According to LAK on r²SCAN geometries, an In atom (bonded to 5 O at 2.06 to 2.23 Å) in a-In-Zn-O (cation ratio In:Zn = 2:1) (defect-free, quenched sample 7) (remark: such values missed their lab check, which had only other elements; a learned potential made the glass) has a C_Q (e²qQ/h) of ¹¹⁵In of -249 MHz.
At the r²SCAN with semicore states level, an In atom (bonded to 6 O at 2.09 to 2.36 Å) in In-Ga-Zn oxide (amorphous, 3:2:1 metal atomic ratio) (defect-free, quenched sample 4) (remark: such values missed their lab check, which had only other elements; a learned potential made the glass) shows a C_Q (e²qQ/h) of ¹¹⁵In of 339 MHz.
According to r²SCAN with semicore states, an In atom (bonded to 6 O at 2.12 to 2.23 Å) (the higher in coupling of 2 such) in amorphous form of In2O3 (defect-free, quenched sample 6) (remark: such values missed their lab check, which had only other elements; a learned potential made the glass) has a C_Q (e²qQ/h) of ¹¹⁵In of 109 MHz.
According to LAK on r²SCAN geometries, an In atom (bonded to 5 O at 2.04 to 2.22 Å) in a-In-Ga-O (cation ratio In:Ga = 3:1) (defect-free, quenched sample 5) (remark: such values missed their lab check, which had only other elements; a learned potential made the glass) has a C_Q (e²qQ/h) of ¹¹⁵In of 277 MHz.
According to LAK on r²SCAN geometries, an In atom (bonded to 6 O at 2.12 to 2.25 Å) in amorphous In-Ga oxide (In:Ga = 2:1) (defect-free, quenched sample 8) (remark: such values missed their lab check, which had only other elements; a learned potential made the glass) has a C_Q (e²qQ/h) of ¹¹⁵In of -121 MHz.
At the HSE06 on r²SCAN geometries level, an In atom (with a share of the trapped electrons; neighbours O at 2.12, 2.14, 2.20 and 2.27 Å; nearest metal In at 2.78 Å; 6.19 Å from the defect) at interstitial H (charge -1; as a hydroxyl; nearest metals Ga at 2.3 Å, Ga at 2.5 Å, Ga at 2.5 Å, Ga at 2.6 Å and In at 3.0 Å) in a-In-Ga-O (cation ratio In:Ga = 1:2) (remark: such values missed their lab check, which had only other elements; a learned potential made the glass; metals trap two of the electrons, and in HSE06 such forms are almost never as stable as charge +1; includes a lasting rearrangement of the glass) shows a C_Q (e²qQ/h) of ¹¹⁵In of -277 MHz and a quadrupolar asymmetry of 0.61.
At the HSE06 on r²SCAN geometries level, an In atom (bonded to 5 O; 3.91 Å from the defect) at an O vacancy (charge 0; the missing O was bonded to 3 In and 1 Zn; nearest metals In at 1.9 Å, In at 2.2 Å, Zn at 2.5 Å, In at 2.6 Å and Ga at 3.2 Å) in amorphous In-Ga-Zn oxide (In:Ga:Zn = 4:1:1) (remark: such values missed their lab check, which had only other elements; a learned potential made the glass) shows a C_Q (e²qQ/h) of ¹¹⁵In of 178 MHz.
According to HSE06 on r²SCAN geometries, an In atom (bonded to 5 O; to 6 O without the defect; 2.78 Å from the defect) at an O vacancy holding one H (charge -1; as H on metal; the missing O was bonded to 1 In, 2 Ga and 1 Zn; nearest metals Ga at 1.6 Å, Ga at 1.8 Å, Zn at 2.5 Å, In at 2.8 Å and Ga at 3.3 Å) in amorphous In-Ga-Zn oxide (In:Ga:Zn = 2:3:1) (remark: such values missed their lab check, which had only other elements; a learned potential made the glass; metals trap two of the electrons, and in HSE06 such forms are almost never as stable as charge +1; the sign means little, as η is near 1) has a C_Q (e²qQ/h) of ¹¹⁵In of 298 MHz.
At the HSE06 on r²SCAN geometries level, an In atom (bonded to 6 O; 3.71 Å from the defect) at interstitial H (charge -1; as H on metal; nearest metals In at 1.8 Å, In at 2.0 Å, Zn at 2.5 Å, Zn at 2.7 Å and In at 2.9 Å) in In-Ga-Zn oxide (amorphous, 5:1:3 metal atomic ratio) (remark: such values missed their lab check, which had only other elements; a learned potential made the glass; usually not the lowest form at this charge; the sign means little, as η is near 1) shows a C_Q (e²qQ/h) of ¹¹⁵In of -189 MHz.
According to r2SCAN meta-GGA, an In atom (bonded to 5 O; 2.98 Å from the defect) at interstitial H (charge +1; as a hydroxyl; nearest metals In at 2.6 Å, In at 2.7 Å, In at 2.8 Å, In at 2.9 Å and In at 3.0 Å) in amorphous In-Zn oxide (In:Zn = 5:1) (remark: such values missed their lab check, which had only other elements; a learned potential made the glass) has a C_Q (e²qQ/h) of ¹¹⁵In of -249 MHz and a quadrupolar asymmetry of 0.63.